Computed values

PBEsol ΔSCF on r2SCAN+rVV10 geometries run on clean NiAl(110) slab, surface Al atom (bonded to 6 Ni and 2 Al, and to C and Al of the adsorbate; 0.3 Å above the adsorbate-free surface's top heavy atom) beside intact adsorbed AlEt3, at a coverage of 1.08/nm² (remark: its lab check passed, but had no case like this; its calibration, in a metal, may not carry over) finished: Al 2p3/2 core-level binding energy (CLBE, Fermi-level reference, aligned to one measured peak) = 72.66 eV
r2SCAN ΔSCF on r2SCAN+rVV10 geometries run on amorphous Al2O3 surface at a coverage of 7.2 F atoms per nm², surface Al atom (bonded to F and 4 O, and to Cl of the adsorbate; 1.8 Å below the adsorbate-free surface's top heavy atom) beside intact adsorbed SiMe3Cl, at a coverage of 0.90/nm² (remark: its lab check passed, but had no case like this; one small patch, and a learned potential made the glass; the surface is metastable, as it has a lower form; its calibration, in a metal, may not carry over) finished: EB(Al 2p3/2) (adsorbate-free surface E_vac = 0, calibrated to one experimental line) = 81.88 eV
PBEsol ΔSCF on r2SCAN+rVV10 geometries run on clean RuAl(110) slab, surface Al atom (bonded to 6 Ru and 4 Al, and to Cl of the adsorbate; level with the adsorbate-free surface's top heavy atom) beside reacted AlMeCl2 (split into CH3AlCl (on Ru) and Cl (on Al and Ru)), at a coverage of 1.00/nm² (remark: its lab check passed, but had no case like this; its calibration, in a metal, may not carry over; other products may be lower) finished: Al 2p3/2 core-level binding energy (CLBE, Fermi-level reference, aligned to one measured peak) = 72.46 eV
HSE06 ΔSCF on r2SCAN+rVV10 geometries run on clean AlN(10-10) slab, surface Al atom (bonded to 3 N, and to C of the adsorbate; 0.1 Å above the adsorbate-free surface's top heavy atom) beside reacted CF2 (split into CF (on Al and N) and F (on Al)), at a coverage of 1.08/nm² (remark: its lab check passed, but had no case like this; its calibration, in a metal, may not carry over; other products may be lower) finished: EB(Al 2p3/2) (adsorbate-free surface E_vac = 0, calibrated to one experimental line) = 78.38 eV
r2SCAN ΔSCF on r2SCAN+rVV10 geometries run on OH-terminated α-cristobalite SiO2(101) bearing 4.9 single Si–OH groups per square nanometer, Al atom (bonded to O and 2 C, and to O of the surface) of intact adsorbed AlMe2(OiPr), at a coverage of 0.61/nm² (remark: its lab check passed, but had no case like this; its calibration, in a metal, may not carry over) finished: EB(Al 2p3/2) (adsorbate-free surface E_vac = 0, calibrated to one experimental line) = 78.89 eV
RPBE ΔSCF on r2SCAN+rVV10 geometries run on pristine aluminum (111) substrate, surface Al atom (bonded to 9 Al, and to Si of the adsorbate; 0.2 Å above the adsorbate-free surface's top heavy atom) beside reacted SiH2Cl2 (split into ClH2Si (on Al) and Cl (on Al)), at a coverage of 0.91/nm² (remark: its lab check passed, but had no case like this; other products may be lower) finished: Al 2p3/2 core-level binding energy (CLBE, Fermi-level reference, aligned to one measured peak) = 72.54 eV, XPS chemical shift of Al 2p3/2 from the substrate component = -0.10 eV
r2SCAN ΔSCF on r2SCAN+rVV10 geometries run on Si(100)-(2×1), with one F on each dimer atom, Al atom (in C2H6Al; bonded to 2 C, and to 2 F of the surface) of reacted AlMe3 (split into C2H6AlF (with F from the slab, on F) and CH3 (on Si)), coverage 0.85 per nm² (remark: its lab check passed, but had no case like this; its calibration, in a metal, may not carry over; other products may be lower) finished: EB(Al 2p3/2) (adsorbate-free surface E_vac = 0, calibrated to one experimental line) = 79.70 eV
RPBE ΔSCF on r2SCAN+rVV10 geometries run on pristine copper (111) substrate, Al atom (bonded to F and 2 C, and to 2 Cu of the surface) of intact adsorbed AlMe2F, at a coverage of 1.14/nm² (remark: its lab check passed, but had no case like this; its calibration, in a metal, may not carry over) finished: Al 2p3/2 core-level binding energy (CLBE, Fermi-level reference, aligned to one measured peak) = 72.58 eV